Al2Au (Fm-3m) (on the lattice of Al2Cu) was studied in GGA-PBE, where its lowest zone-center optical phonon frequency (negative if imaginary) equals 287.9 cm^-1.

SnGeSiO$_6$ (P2, no. 3) was studied in GGA-PBEsol (remark: doubtful), where its direction-averaged hole mass m$_h$ (harmonic mean) equals 2.673 m_0.

Within vdW-DF-C09, SnSiO$_4$ (Pmn2$_1$, no. 31) ((001) biaxial strain, ε = -1%) is found to have a mean atomic volume of 10 Å³/atom.

Ni$_2$CoFeB$_4$ (Pm, no. 6) was studied in GGA-PBE, where its density of electronic states g(E) within roughly 0.2 eV on either side of the Fermi level equals 0.443 states/eV per atom.